First-principles data

- H-Si(110) surface, reaction SiH3CH3(g) + H* → SiH2CH3* + H2(g) (exchange with a surface group; the molecule's Si atom gives one of its own H atoms to the leaving group, and takes the surface's) at a surface Si atom, 1.25 nm² cell: r2SCAN+rVV10 zero-point correction to the activation barrier (from the adsorbed state) -0.11 eV, zero-point correction to the transition-state energy (relative to the separated reactants) -0.09 eV, zero-point correction to the adsorption energy before reaction 0.02 eV, zero-point correction to the reaction energy (from the separated reactants to the separated products) -0.10 eV